Relaxed structures from a DFT study of the reaction Si-O + CH3OH → Si-OCH3 + H-O of one molecule with one Si-O bond in organosilicate glass (SiCOH) with one methyl group to three Si (modelled as Si30C10O55H30)

They can include metastable forms, forms that only their symmetry keeps from distorting, and reference structures, such as a clean host or a free molecule. Many lattices were held, and may come from another functional. Learned potentials proposed many of the starting structures, and made any amorphous part.

A cell of the film with the gas or its products, at a minimum along the reaction's path (11 C, 34 H, 56 O and 30 Si atoms), relaxed in r2SCAN+rVV10:
131
Lattice="11.9381 -0.1924 -0.2767 -0.1928 12.2302 -0.2485 -0.2786 -0.251 11.684" pbc="T T T"
C 9.046 10.016 -0.241
O 5.973 3.175 0.047
Si 11.435 4.838 0.017
Si 4.38 2.844 0.15
O 3.509 4.213 0.122
O 1.284 10.962 0.093
O 2.526 6.624 0.192
Si 7.295 10.366 0.161
H 11.477 1.032 0.505
O 7.916 4.887 0.643
O 4.968 7.429 0.632
H 9.674 10.204 0.634
H 1.229 1.732 0.788
O 0.969 4.632 0.8
Si 2.49 5.178 0.942
O 7.105 11.806 0.926
H 9.288 2.228 1.207
O 6.77 9.26 1.235
O 10.486 5.304 1.252
C 0.469 1.185 1.354
Si 0.8 11.698 1.45
O 4.125 2.175 1.629
H 0.055 7.811 1.702
Si 9.087 4.624 1.753
Si 5.814 8.101 1.807
O 11.524 10.617 1.829
C 9.259 2.829 2.12
H 0.311 1.73 2.29
H 1.615 8.314 2.381
O 6.717 6.984 2.508
Si 6.701 -0.122 2.64
C 0.556 8.152 2.613
O 1.989 11.677 2.586
H 8.406 2.49 2.712
H 10.179 2.625 2.677
C 2.86 5.353 2.729
O 5.13 11.293 2.687
O 6.366 1.442 2.8
H 3.841 5.798 2.907
O 4.765 8.691 2.898
Si 4.984 2.262 2.982
Si 11.697 9.476 2.986
O 8.692 5.407 3.125
H 2.82 4.39 3.244
H 2.109 6.002 3.186
O 5.397 3.808 3.294
H 0.488 7.352 3.358
O 7.575 11.686 3.548
O 10.224 9.13 3.553
Si 7.598 6.425 3.723
Si 4.773 10.08 3.713
Si 2.015 11.221 4.147
O 4.13 1.71 4.236
O 3.341 10.316 4.391
O 0.679 10.357 4.447
O 8.312 7.609 4.538
H 9.262 3.191 4.784
Si 5.691 4.344 4.791
O 6.628 5.645 4.761
O 5.961 10.028 4.831
H 8.782 1.472 4.879
Si 9.387 8.762 4.874
H 10.187 5.436 5.047
Si 7.303 10.942 4.966
O 2.293 0.277 5.389
C 9.308 2.282 5.386
O 8.587 10.075 5.359
O 6.426 3.087 5.528
H 10.35 1.999 5.552
O 4.332 4.681 5.601
Si 3.567 1.235 5.674
C 10.142 5.454 6.14
O 10.359 8.302 6.068
O 7.256 -0.206 6.384
O 4.675 0.372 6.479
H 10.693 4.588 6.516
H 9.099 5.37 6.459
O 3.141 2.519 6.564
O 8.722 2.527 6.676
O 0.615 7.05 6.683
Si 10.951 6.967 6.773
Si 3.516 4.065 6.867
Si 7.175 2.923 6.952
O 2.152 4.894 7.1
Si 6.037 0.28 7.341
H 7.442 8.904 7.267
O 3.141 7.295 7.449
Si 1.789 6.403 7.586
O 7.077 4.336 7.725
O 6.452 1.77 7.835
H 9.663 3.299 7.817
O 5.654 6.54 8.065
O 4.474 4.18 8.184
H 8.433 10.062 8.166
C 7.622 9.335 8.255
H 2.001 9.557 8.327
O 5.684 11.512 8.337
O 10.812 7.152 8.39
Si 4.397 7.503 8.452
O 4.828 9.046 8.454
Si 5.844 5.002 8.55
O 10.025 3.576 8.681
H 9.153 0.557 8.818
H 0.862 10.836 8.755
H 7.97 8.517 8.895
Si 6.049 10.026 8.911
O 1.242 6.374 9.118
C 1.762 10.307 9.089
H 2.589 11.024 9.11
H 3.741 1.88 9.528
H 10.739 0.55 9.614
C 9.696 0.867 9.718
Si 9.534 2.688 9.943
Si -0.067 7.018 9.86
O 3.913 6.984 9.893
O 6.198 4.915 10.115
O 7.965 2.949 10.342
C 3.603 1.423 10.514
O 6.055 10.122 10.534
H 9.254 0.343 10.572
H 4.223 0.521 10.561
H 2.554 1.127 10.61
O 11.221 5.794 10.629
O 0.323 8.391 10.627
H 9.154 10.367 10.616
Si 1.467 9.559 10.742
O 10.489 3.232 11.137
Si 6.88 3.846 11.136
H 8.889 8.71 11.17
Si 3.405 7.366 11.366
O 2.819 8.873 11.369

A cell of the film after the reaction (11 C, 34 H, 56 O and 30 Si atoms), relaxed in r2SCAN+rVV10:
131
Lattice="11.9381 -0.1924 -0.2767 -0.1928 12.2302 -0.2485 -0.2786 -0.251 11.684" pbc="T T T"
C 9.047 10.015 -0.238
Si 11.435 4.847 0.014
O 5.974 3.177 0.055
O 3.506 4.21 0.122
O 1.291 10.959 0.104
Si 4.38 2.843 0.155
O 2.532 6.625 0.192
Si 7.294 10.359 0.165
H 11.499 1.027 0.46
O 7.916 4.892 0.641
O 4.978 7.428 0.626
H 9.674 10.205 0.637
H 1.247 1.737 0.805
O 0.969 4.638 0.797
Si 2.49 5.179 0.941
O 7.098 11.802 0.924
H 9.295 2.233 1.2
O 10.485 5.309 1.25
O 6.776 9.255 1.245
C 0.469 1.186 1.342
Si 0.797 11.701 1.453
O 4.12 2.175 1.633
Si 9.087 4.628 1.75
H 0.053 7.816 1.697
Si 5.813 8.097 1.809
O 11.518 10.624 1.832
C 9.258 2.832 2.114
H 0.273 1.73 2.272
H 1.614 8.329 2.369
O 6.706 6.977 2.519
Si 6.696 -0.127 2.638
C 0.557 8.16 2.606
O 1.982 11.686 2.594
H 8.401 2.492 2.698
H 10.173 2.628 2.678
C 2.861 5.352 2.727
O 5.124 11.291 2.685
O 6.363 1.438 2.801
H 3.846 5.79 2.905
O 4.756 8.69 2.892
Si 4.981 2.256 2.987
Si 11.693 9.478 2.985
O 8.692 5.408 3.124
H 2.815 4.389 3.242
H 2.115 6.006 3.184
O 5.393 3.801 3.301
H 0.498 7.36 3.351
O 10.219 9.125 3.549
O 7.572 11.681 3.544
Si 7.596 6.419 3.728
Si 4.766 10.077 3.709
O 4.128 1.699 4.241
Si 2.009 11.221 4.152
O 3.334 10.314 4.389
O 0.672 10.357 4.449
O 8.309 7.605 4.541
H 9.289 3.189 4.788
Si 5.688 4.339 4.798
O 6.634 5.634 4.769
O 5.955 10.023 4.826
H 8.742 1.488 4.862
Si 9.384 8.759 4.872
Si 7.297 10.937 4.962
H 10.185 5.439 5.053
O 2.289 0.273 5.4
C 9.297 2.272 5.38
O 8.581 10.071 5.356
H 10.327 1.947 5.545
O 6.412 3.079 5.538
O 4.327 4.684 5.603
Si 3.564 1.232 5.681
C 10.144 5.456 6.146
O 10.358 8.305 6.066
O 7.246 -0.211 6.38
O 4.669 0.371 6.492
H 10.7 4.592 6.52
H 9.103 5.369 6.469
O 3.135 2.52 6.563
O 8.719 2.527 6.67
O 0.616 7.056 6.68
Si 10.952 6.972 6.773
Si 3.511 4.065 6.868
Si 7.172 2.917 6.957
O 2.147 4.895 7.099
Si 6.036 0.274 7.347
H 7.457 8.912 7.269
O 3.143 7.294 7.445
Si 1.789 6.406 7.583
O 7.074 4.329 7.73
O 6.458 1.762 7.843
H 9.66 3.295 7.804
O 5.655 6.534 8.061
O 4.47 4.176 8.184
H 8.44 10.065 8.183
C 7.63 9.335 8.262
H 2.015 9.573 8.332
O 5.687 11.506 8.344
O 10.816 7.166 8.39
Si 4.4 7.5 8.448
O 4.834 9.041 8.449
Si 5.841 4.998 8.552
O 10.019 3.577 8.668
H 9.151 0.559 8.82
H 0.875 10.851 8.763
H 7.975 8.513 8.897
Si 6.053 10.019 8.914
O 1.242 6.379 9.116
C 1.774 10.319 9.096
H 2.601 11.036 9.123
H 3.749 1.872 9.532
H 10.749 0.573 9.588
C 9.704 0.876 9.712
Si 9.532 2.696 9.937
Si -0.063 7.027 9.859
O 3.915 6.982 9.889
O 6.188 4.912 10.118
O 7.964 2.952 10.343
C 3.609 1.418 10.52
O 6.053 10.105 10.538
H 9.283 0.346 10.573
H 4.231 0.518 10.572
H 2.56 1.119 10.614
O 11.223 5.806 10.63
O 0.331 8.399 10.625
H 9.152 10.37 10.62
Si 1.477 9.564 10.746
O 10.489 3.244 11.127
Si 6.877 3.848 11.138
H 8.894 8.711 11.17
Si 3.412 7.366 11.363
O 2.829 8.874 11.368

A cell of the film after the gas was taken out (10 C, 30 H, 55 O and 30 Si atoms), relaxed in r2SCAN+rVV10:
125
Lattice="11.9381 -0.1924 -0.2767 -0.1928 12.2302 -0.2485 -0.2786 -0.251 11.684" pbc="T T T"
Si 3.498 7.689 -0.188
C 9.066 9.76 -0.22
O 2.952 9.212 -0.078
O 5.745 3.116 0.014
O 1.234 11.165 -0.005
O 3.302 4.175 0.085
O 0.713 4.591 0.126
O 2.342 6.638 0.206
Si 7.365 10.251 0.25
H -0.007 1.579 0.327
Si 4.182 2.837 0.337
Si 2.135 5.106 0.727
O 10.261 5.102 0.702
H 9.712 9.798 0.66
O 7.665 4.709 0.846
O 4.765 7.441 0.765
O 7.349 11.677 1.055
C 0.523 1.44 1.272
H 1.414 2.071 1.252
O 6.743 9.14 1.263
Si 0.8 11.928 1.353
H 11.662 7.705 1.614
H 9.388 2.215 1.702
Si 9.051 4.66 1.694
O 11.508 10.879 1.722
H 11.822 1.613 1.805
O 4.081 2.505 1.944
Si 5.719 8.067 1.887
H 1.364 8.454 2.273
C 9.385 3.018 2.447
O 1.998 11.904 2.481
Si 6.795 -0.084 2.649
O 6.421 1.477 2.562
C 2.132 5.031 2.566
O 6.544 6.868 2.554
O 5.216 11.322 2.63
C 0.345 8.358 2.667
H 10.361 3.027 2.945
H 1.998 4.002 2.915
O 8.906 5.77 2.884
Si 11.609 9.787 2.929
H 3.079 5.404 2.975
H 1.323 5.641 2.977
O 4.787 8.752 3.024
Si 5.18 2.357 3.11
H 8.629 2.768 3.197
H 0.388 7.682 3.529
O 10.094 9.631 3.467
O 5.794 3.79 3.552
Si 7.7 6.555 3.625
Si 4.784 10.2 3.726
O 7.546 11.897 3.699
Si 2.025 11.45 4.045
O 8.257 7.914 4.27
O 3.315 10.504 4.296
O 4.528 1.691 4.434
O 0.655 10.642 4.35
Si 9.326 9.021 4.739
O 7.046 5.691 4.829
O 5.894 10.236 4.918
Si 6.183 4.349 5.021
Si 7.248 11.131 5.094
H 10.121 5.272 5.188
O 2.352 0.503 5.286
O 8.512 10.211 5.468
O 10.41 8.391 5.738
Si 3.659 1.333 5.752
O 7.116 3.234 5.789
O 4.803 4.653 5.828
C 10.062 5.574 6.239
O 7.195 -0.049 6.541
O 3.223 2.675 6.547
H 9.007 5.686 6.506
O 0.636 7.131 6.466
Si 10.979 7.128 6.567
O 4.562 0.407 6.729
H 10.472 4.758 6.846
Si 3.66 4.193 6.894
O 2.328 5.115 6.86
H 7.338 9.059 7.283
Si 7.325 3.097 7.399
Si 1.804 6.546 7.426
Si 5.979 0.42 7.509
O 3.097 7.532 7.47
O 6.306 1.947 7.947
O 8.806 2.774 7.971
O 6.922 4.557 7.962
O 10.876 7.536 8.146
O 5.529 6.713 8.293
C 7.553 9.403 8.298
H 2.128 9.711 8.339
H 8.417 10.07 8.251
O 4.322 4.344 8.377
O 5.723 11.669 8.535
Si 4.274 7.708 8.572
O 4.762 9.232 8.583
Si 5.675 5.174 8.775
H 1.114 11.074 8.808
O 1.141 6.448 8.92
H 7.84 8.516 8.873
Si 6.038 10.143 9.03
C 1.957 10.448 9.127
H 2.841 11.086 9.185
H 8.663 0.19 9.485
H 10.409 0.495 9.467
Si 9.087 2.575 9.589
Si -0.097 7.256 9.639
C 9.46 0.806 9.916
H 3.579 1.431 9.924
O 3.683 7.204 9.978
O 10.288 3.556 10.064
O 6.008 5.038 10.347
O 11.023 6.08 10.337
O 7.73 2.998 10.38
O 0.36 8.556 10.478
Si 1.492 9.709 10.745
O 6.099 10.162 10.651
H 9.227 10.169 10.71
H 9.494 0.597 10.991
H 2.299 0.958 11.049
C 3.363 1.186 10.97
Si 10.912 4.652 11.081
H 8.805 8.487 11.071
H 3.932 0.284 11.225
Si 6.652 3.84 11.243

A cell of the film with the gas or its products, at a minimum along the reaction's path (11 C, 34 H, 56 O and 30 Si atoms), relaxed in r2SCAN+rVV10:
131
Lattice="11.9512 -0.0943 0.067 -0.0942 12.1278 0.0674 0.0664 0.0679 11.9111" pbc="T T T"
Si 2.774 2.254 0.232
O 2.534 5.695 0.274
Si 9.548 11.678 0.302
O 2.976 10.606 0.386
O 8.829 3.511 0.621
C 7.868 10.999 0.584
Si 8.407 5.088 0.685
O 9.77 5.992 0.809
O 3.512 0.97 0.886
H 7.915 9.959 0.921
O 0.335 6.901 1.212
H 7.322 11.583 1.331
O 1.847 2.892 1.37
O 11.646 4.289 1.451
Si 2.714 11.731 1.513
O 10.476 11.536 1.642
O 1.113 12.019 1.595
Si 11.097 5.785 1.696
H 6.379 4.841 2.024
Si 0.488 3.215 2.139
C 7.325 5.38 2.141
O 11.509 1.808 2.167
H 7.094 6.446 2.233
Si 11.768 0.22 2.282
H 4.322 2.444 2.985
H 7.806 5.048 3.069
H 9.651 8.613 3.053
H 4.402 10.903 3.109
C 3.333 11.137 3.135
H 5.221 0.939 3.214
H 6.055 2.491 3.325
O 10.725 5.977 3.25
H 11.399 8.633 3.299
H 10.476 10.123 3.447
H 2.796 10.213 3.378
H 8.506 10.99 3.461
C 5.121 1.967 3.562
O 0.885 3.639 3.641
C 10.453 9.059 3.651
H 3.145 11.849 3.944
O 11.738 12.011 3.929
H 8.127 0.463 3.986
H 5.558 6.199 3.955
H 6.963 11.205 4.3
C 8.014 11.518 4.279
O 2.804 5.014 4.816
Si 10.679 5.722 4.838
H 4.586 7.381 4.834
C 5.2 6.482 4.948
Si 1.331 4.382 5.002
O 10.838 2.007 5.145
O 9.787 4.398 5.155
Si 11.481 0.525 5.301
O 0.233 5.535 5.326
Si 4.834 2.139 5.366
Si 10.214 8.672 5.425
O 10.031 7.043 5.512
H 6.066 6.734 5.567
O 4.973 3.72 5.72
Si 4.189 5.142 5.681
O 3.374 1.589 5.86
Si 8.781 11.153 5.921
O 8.358 2.316 5.96
Si 9.834 2.985 5.951
O 0.895 0.713 6.091
O 8.942 9.516 6.08
O 10.303 11.718 6.088
O 5.941 1.295 6.204
O 1.391 3.309 6.215
O 11.536 9.043 6.296
H 4.423 9.212 6.304
H 7.945 5.648 6.388
Si 1.954 1.834 6.589
Si 7.4 1.373 6.89
O 7.897 11.975 7.045
H 4.343 10.781 7.119
O 3.813 5.454 7.22
H 9.482 5.787 7.289
C 4.466 9.703 7.281
C 8.404 5.881 7.353
O 10.335 3.163 7.474
H 8.179 6.916 7.61
O 1.688 9.311 7.742
H 5.461 9.535 7.704
Si 0.083 9.142 7.757
H 7.709 4.155 8.03
O 1.367 5.825 8.132
O 2.101 1.704 8.195
O 7.305 2.129 8.312
H 5.899 6.877 8.308
O 7.915 5.034 8.381
Si 3.157 9.079 8.401
Si 2.947 5.953 8.463
O 11.575 7.675 8.55
O 11.354 10.252 8.656
O 3.289 7.5 8.762
Si 10.718 3.612 8.98
O 10.866 5.216 9.044
Si 0.132 6.353 9.044
H 4.17 1.604 9.116
H 5.355 0.297 9.178
O 0.202 3.093 9.335
C 6.263 7.029 9.325
H 7.254 7.487 9.269
Si 1.126 1.789 9.495
O 0.185 0.49 9.582
C 5.03 1.223 9.669
Si 6.431 2.399 9.691
O 6.065 3.982 9.758
O 3.28 5.049 9.751
H 5.597 7.728 9.836
O 3.243 9.854 9.832
O 9.612 3.109 10.014
Si 11.632 11.003 10.055
Si 6.398 5.492 10.338
O 0.634 6.506 10.568
H 4.716 0.95 10.678
O 2.001 1.88 10.838
O 0.855 10.354 10.81
O 7.411 2.055 10.946
O 10.305 10.969 10.964
O 7.775 5.538 11.195
Si 2.327 9.801 11.161
Si 8.918 2.498 11.332
Si 3.747 5.013 11.305
O 5.19 5.691 11.476
H 7.36 11.094 11.564
O 2.196 8.3 11.728
O 9.723 1.2 11.81
O 3.9 3.463 11.754
Si 1.463 6.884 11.897

A cell of the film with the gas or its products, at a minimum along the reaction's path (11 C, 34 H, 56 O and 30 Si atoms), relaxed in r2SCAN+rVV10:
131
Lattice="11.9512 -0.0943 0.067 -0.0942 12.1278 0.0674 0.0664 0.0679 11.9111" pbc="T T T"
O 2.644 5.754 0.215
Si 2.812 2.281 0.282
Si 9.567 11.691 0.299
O 3.017 10.582 0.445
C 7.867 11.067 0.589
O 8.968 3.529 0.661
Si 8.513 5.092 0.772
O 3.54 0.978 0.913
O 9.845 6.028 0.934
H 7.881 10.029 0.937
O 0.436 6.868 1.301
H 7.338 11.675 1.329
O 1.915 2.931 1.442
O 11.692 4.29 1.539
O 10.498 11.528 1.637
Si 2.753 11.732 1.551
O 1.151 11.996 1.637
Si 11.174 5.789 1.815
H 6.458 4.768 2.047
O 11.554 1.785 2.137
Si 0.523 3.191 2.192
C 7.393 5.317 2.208
Si 11.791 0.198 2.296
H 7.147 6.375 2.342
H 4.395 2.319 3.058
H 7.854 4.952 3.133
H 9.742 8.57 3.118
H 4.449 10.919 3.15
C 3.38 11.153 3.175
H 5.362 0.872 3.374
O 10.795 5.97 3.371
H 11.482 8.526 3.434
H 2.844 10.229 3.42
H 8.588 10.912 3.441
H 6.103 2.47 3.49
H 10.602 10.039 3.6
C 5.186 1.901 3.689
O 0.855 3.55 3.724
H 5.379 6.039 3.749
C 10.535 8.966 3.762
O 11.735 12.003 3.944
H 8.097 0.341 3.981
H 3.191 11.867 3.982
H 7.008 11.015 4.233
C 8.038 11.392 4.252
H 4.358 7.251 4.513
C 5.054 6.429 4.716
O 2.713 5.012 4.828
Si 10.653 5.654 4.953
Si 1.287 4.309 5.079
O 10.813 1.973 5.168
O 9.753 4.329 5.188
H 5.923 6.836 5.235
Si 11.456 0.499 5.324
Si 4.805 2.096 5.474
O 0.185 5.429 5.467
Si 10.229 8.573 5.529
Si 4.116 5.15 5.64
H 7.263 4.757 5.654
O 9.997 6.951 5.668
O 4.816 3.692 5.782
O 3.364 1.471 5.936
Si 8.778 11.059 5.912
O 8.377 2.186 6.003
Si 9.813 2.938 6.026
O 0.862 0.666 6.136
O 8.948 9.434 6.127
O 10.285 11.657 6.085
O 1.438 3.251 6.29
H 7.753 6.329 6.341
O 5.921 1.334 6.375
O 11.548 8.951 6.402
H 4.527 9.057 6.406
C 7.38 5.331 6.58
Si 1.942 1.755 6.654
Si 7.428 1.27 6.95
O 7.844 11.844 7.014
H 6.408 5.416 7.068
H 4.334 10.695 7.051
O 3.826 5.621 7.162
C 4.517 9.65 7.327
O 10.466 3.013 7.505
O 8.31 4.694 7.45
Si 0.133 9.129 7.845
O 1.747 9.219 7.793
H 5.511 9.589 7.781
H 7.798 4.263 8.15
O 1.408 5.927 8.18
O 2.075 1.647 8.264
O 7.469 1.897 8.432
Si 2.995 5.995 8.473
H 5.902 7.032 8.465
Si 3.216 9.058 8.474
H 7.664 7.01 8.725
O 11.603 7.734 8.748
O 11.465 10.317 8.672
O 3.407 7.496 8.914
H 5.051 0.696 8.976
Si 10.761 3.618 8.97
O 10.883 5.228 8.95
Si 0.14 6.357 9.102
C 6.688 6.985 9.219
H 4.155 2.159 9.367
O 0.244 3.162 9.423
O 6.469 4.09 9.543
Si 1.121 1.822 9.568
O 0.121 0.571 9.68
C 4.991 1.533 9.679
Si 6.577 2.445 9.688
O 3.344 4.975 9.681
H 6.601 7.88 9.847
O 3.26 9.896 9.869
O 9.615 3.185 10.011
Si 11.649 11.053 10.093
Si 6.571 5.538 10.338
H 4.777 1.116 10.666
O 0.604 6.381 10.653
O 2.013 1.915 10.903
O 0.893 10.469 10.869
O 7.439 2.159 11.039
O 10.299 10.945 10.969
Si 3.803 5.013 11.239
Si 2.335 9.836 11.194
O 7.882 5.567 11.283
O 5.268 5.681 11.325
Si 8.988 2.538 11.354
H 7.363 11.172 11.566
O 2.125 8.319 11.686
O 9.773 1.209 11.772
O 3.946 3.489 11.774
Si 1.484 6.87 11.915

A cell of the film with the gas or its products, at a minimum along the reaction's path (11 C, 34 H, 56 O and 30 Si atoms), relaxed in r2SCAN+rVV10:
131
Lattice="11.9512 -0.0943 0.067 -0.0942 12.1278 0.0674 0.0664 0.0679 11.9111" pbc="T T T"
Si 2.903 2.341 0.124
Si 9.511 11.808 0.135
O 2.614 5.719 0.276
O 2.971 10.618 0.285
O 8.803 3.696 0.432
C 7.848 11.1 0.439
Si 8.453 5.266 0.661
O 3.558 1.007 0.777
H 7.92 10.084 0.841
O 9.841 6.107 0.859
H 7.281 11.712 1.148
O 1.893 2.934 1.22
O 0.42 6.907 1.264
O 11.689 4.323 1.369
Si 2.715 11.779 1.385
O 1.116 12.081 1.415
O 10.464 11.633 1.456
Si 11.159 5.802 1.724
O 11.543 1.855 2.043
Si 0.549 3.24 2.024
H 6.413 4.932 1.97
Si 11.775 0.263 2.122
C 7.371 5.436 2.137
H 7.168 6.488 2.36
H 4.55 2.171 2.865
H 9.968 8.522 2.933
H 7.839 4.989 3.021
H 4.33 10.88 3.013
C 3.279 11.182 3.025
H 8.812 10.873 3.148
H 5.481 0.724 3.272
O 10.761 5.871 3.284
H 2.682 10.297 3.275
H 6.238 2.319 3.357
H 11.673 8.373 3.38
C 5.308 1.766 3.542
O 0.946 3.629 3.537
H 10.874 9.932 3.508
C 10.73 8.86 3.643
H 8.243 0.277 3.663
H 5.206 6.305 3.767
H 7.179 10.927 3.829
H 3.131 11.916 3.821
O 11.751 12.007 3.758
C 8.196 11.326 3.925
O 2.748 5.073 4.795
Si 1.331 4.318 4.946
Si 10.62 5.577 4.864
C 5.232 6.38 4.858
O 10.84 1.946 5.05
O 9.659 4.295 5.144
H 4.864 7.374 5.133
Si 11.487 0.459 5.159
H 6.275 6.302 5.179
Si 4.86 2.024 5.305
O 0.155 5.351 5.37
Si 10.271 8.488 5.384
O 4.878 3.626 5.551
Si 4.173 5.083 5.604
O 9.972 6.884 5.566
Si 8.823 10.979 5.622
O 3.39 1.422 5.708
O 8.383 2.117 5.947
Si 9.812 2.865 5.902
O 8.962 9.363 5.859
O 10.311 11.603 5.893
O 0.892 0.621 5.967
O 1.464 3.197 6.101
H 4.404 9.511 6.191
O 5.924 1.263 6.263
O 11.518 8.88 6.341
Si 1.991 1.71 6.461
O 7.812 11.686 6.684
Si 7.433 1.105 6.805
H 4.24 11.005 7.119
O 3.869 5.367 7.164
C 4.448 9.933 7.201
H 7.204 5.138 7.312
O 10.396 3.081 7.386
H 7.167 6.906 7.553
H 5.472 9.82 7.571
O 1.738 9.205 7.652
Si 0.13 9.118 7.766
C 7.331 5.941 8.044
O 2.153 1.603 8.065
O 1.507 6.004 8.146
Si 3.226 9.12 8.298
O 7.522 1.479 8.36
H 8.349 5.903 8.447
Si 3.109 6.023 8.402
O 3.601 7.557 8.582
O 11.476 10.336 8.561
O 11.637 7.748 8.729
O 10.981 5.224 8.831
Si 10.806 3.615 8.851
O 5.489 3.123 8.962
H 5.779 4.056 8.983
O 6.355 5.74 9.082
Si 0.214 6.372 9.054
H 4.454 0.486 9.187
O 0.275 3.082 9.23
Si 1.256 1.812 9.4
Si 6.408 1.905 9.497
O 0.344 0.514 9.644
O 3.393 5.167 9.735
H 5.767 11.643 9.7
C 5.334 0.452 9.838
O 3.194 9.853 9.752
O 9.631 3.249 9.872
H 7.354 8.669 9.901
H 5.576 8.685 9.996
Si 11.675 11.046 9.999
C 6.487 8.3 10.46
O 0.625 6.365 10.62
Si 6.482 6.467 10.554
O 2.224 2.033 10.659
O 7.314 2.346 10.786
O 0.797 10.301 10.801
O 10.276 11.098 10.796
H 4.983 0.416 10.871
Si 2.297 9.786 11.092
Si 8.851 2.666 11.158
O 7.857 5.954 11.232
Si 3.849 5.109 11.279
O 5.236 5.913 11.444
H 7.348 11.123 11.416
H 6.543 8.719 11.469
O 2.197 8.271 11.629
O 9.603 1.332 11.656
O 4.061 3.572 11.757
Si 1.491 6.854 11.898

A cell of the film after the reaction (11 C, 34 H, 56 O and 30 Si atoms), relaxed in r2SCAN+rVV10:
131
Lattice="11.9512 -0.0943 0.067 -0.0942 12.1278 0.0674 0.0664 0.0679 11.9111" pbc="T T T"
Si 2.897 2.342 0.116
Si 9.509 11.799 0.139
O 2.613 5.732 0.269
O 2.974 10.625 0.29
O 8.81 3.694 0.441
C 7.852 11.079 0.447
Si 8.446 5.264 0.651
O 3.553 1.018 0.79
H 7.936 10.057 0.83
O 9.829 6.114 0.855
O 1.865 2.942 1.185
H 7.291 11.676 1.172
O 0.412 6.901 1.264
O 11.663 4.319 1.378
Si 2.717 11.783 1.392
O 1.117 12.078 1.423
O 10.465 11.621 1.457
Si 11.144 5.804 1.725
O 11.534 1.847 2.041
Si 0.535 3.236 2.015
H 6.399 4.934 1.95
Si 11.771 0.257 2.123
C 7.352 5.448 2.116
H 7.138 6.503 2.32
H 4.576 2.173 2.859
H 9.945 8.531 2.944
H 7.817 5.02 3.011
H 4.344 10.893 3.01
C 3.29 11.185 3.028
H 8.806 10.877 3.164
H 5.499 0.726 3.28
O 10.745 5.877 3.284
H 2.703 10.292 3.276
H 6.261 2.318 3.364
H 11.654 8.364 3.372
C 5.327 1.77 3.544
O 0.953 3.617 3.525
H 10.871 9.93 3.514
C 10.718 8.859 3.647
H 8.232 0.275 3.689
H 5.225 6.305 3.774
H 3.138 11.913 3.83
O 11.744 12.002 3.759
H 7.176 10.919 3.854
C 8.191 11.324 3.946
O 2.759 5.058 4.778
Si 1.338 4.311 4.931
Si 10.624 5.578 4.865
C 5.232 6.387 4.864
O 10.846 1.945 5.054
H 4.845 7.377 5.127
Si 11.489 0.457 5.16
O 9.667 4.295 5.153
H 6.269 6.325 5.203
Si 4.872 2.028 5.305
O 0.165 5.349 5.352
Si 10.275 8.487 5.391
O 4.891 3.63 5.557
Si 4.175 5.082 5.602
O 9.984 6.882 5.578
Si 8.827 10.978 5.64
O 3.398 1.428 5.7
Si 9.819 2.863 5.908
O 8.968 9.361 5.877
O 10.316 11.603 5.901
O 0.902 0.617 5.956
O 8.389 2.115 5.953
O 1.467 3.195 6.092
H 4.392 9.516 6.191
O 5.931 1.26 6.263
O 11.529 8.883 6.338
Si 1.997 1.709 6.452
O 7.822 11.688 6.705
Si 7.438 1.107 6.814
H 4.233 11.007 7.127
O 3.851 5.367 7.157
C 4.442 9.934 7.202
H 7.193 5.131 7.285
O 10.401 3.075 7.394
H 7.184 6.899 7.535
H 5.469 9.82 7.566
O 1.735 9.207 7.67
Si 0.127 9.121 7.769
C 7.332 5.928 8.021
O 2.157 1.599 8.055
O 1.495 6.019 8.139
Si 3.227 9.118 8.305
O 7.516 1.492 8.367
H 8.349 5.873 8.426
Si 3.096 6.024 8.397
O 3.6 7.553 8.584
O 11.471 10.342 8.558
O 11.62 7.753 8.729
O 10.976 5.225 8.832
Si 10.814 3.614 8.856
O 5.48 3.129 8.979
H 5.778 4.061 8.98
O 6.351 5.736 9.057
Si 0.204 6.379 9.053
H 4.435 0.497 9.242
O 0.295 3.098 9.227
Si 1.26 1.815 9.389
Si 6.404 1.913 9.507
O 0.325 0.533 9.629
O 3.37 5.16 9.727
H 5.763 11.65 9.696
O 3.206 9.847 9.761
C 5.337 0.457 9.862
O 9.65 3.239 9.886
H 7.391 8.656 9.911
H 5.611 8.687 9.964
Si 11.672 11.06 9.991
C 6.508 8.291 10.446
Si 6.484 6.458 10.532
O 2.237 2.011 10.646
O 0.619 6.371 10.618
O 7.316 2.359 10.789
O 0.808 10.33 10.79
O 10.276 11.101 10.795
H 5.021 0.409 10.906
Si 2.299 9.797 11.095
Si 8.855 2.664 11.168
O 7.854 5.928 11.209
Si 3.841 5.112 11.268
O 5.231 5.913 11.418
H 7.34 11.114 11.429
H 6.543 8.703 11.46
O 2.177 8.284 11.634
O 9.593 1.324 11.668
O 4.051 3.577 11.754
Si 1.484 6.86 11.897
